compound & space group & system & expt. & functional & result \\
\hline
Ti₄Bi₂NaKO₁₂ & Amm2 & - & - & r2SCAN meta-GGA & mass density 5.59 g/cm3; E_compound − E_competing phases 20 meV atom⁻¹; E_coh per atom 5.60 eV atom⁻¹ \\
GaCo₃Fe₂ & P-3m1 & - & - & r2SCAN meta-GGA & mass density 8.67 g/cm3; E_compound − E_competing phases 5 meV atom⁻¹; E_coh per atom 4.64 eV atom⁻¹; DOS(EF) 0.19 per eV per atom \\
ZrHf₃N & Cm & - & - & DFT-LDA & mass density 11.98 g/cm3; E_compound − E_competing phases 50 meV atom⁻¹; DOS(EF) 0.44 per eV per atom \\
ScPrO₃ & Pnma & - & density = 5.965 g/cm³ (perovskite, from unit-cell volume) & HSE06 hybrid DFT & mass density 5.94 g/cm3; E_compound − E_competing phases -41 meV atom⁻¹ \\
MoTa₅ & P4/mmm & - & - & r2SCAN meta-GGA & mass density 15.78 g/cm3; E_compound − E_competing phases 17 meV atom⁻¹; E_coh per atom 7.59 eV atom⁻¹; DOS(EF) 1.05 per eV per atom \\
antifluorite K₂Se & - & - & density = 2.3 g/cm³, cohesive energy = 2.7 eV per atom (heats of formation) & r²SCAN+rVV10 & mass density 2.35 g/cm3; E_compound − E_competing phases -175 meV atom⁻¹; E_coh per atom 2.81 eV atom⁻¹ \\
HoSb & Fm-3m & no spin & - & r²SCAN+rVV10 & mass density 8.26 g/cm3; DOS(EF) 0.114 per eV per atom \\
Be₁₅Hg₁₇Te₃₂ & I-4 & treated as non-magnetic & - & HSEsol & mass density 7.19 g/cm3 \\